First-principles data

Within PW91, the (001) facet of FeSi-type osmium monosilicide (No. 198) (4.8 Å film) is found to have an electron work function of 5.00 eV.

Within DFT-LDA, the (001) facet of epsilon-cobalt monosilicide (17.7 Å film) is found to have an electron work function of 4.76 eV. Experimentally, CoSi (P213) has a work function of 4.87 eV (polycrystal).

The (001) surface of Ag (Fm-3m) (12.4 Å film) was studied in DFT-LDA, where its electron work function equals 4.65 eV. When it is measured, the work function is 4.64 eV (fcc, single crystal, (001) face).

The (100) facet of PtPdSi₂ (No. 31) (3.6 Å film) was studied in GGA-PBE, where its electron work function equals 4.90 eV.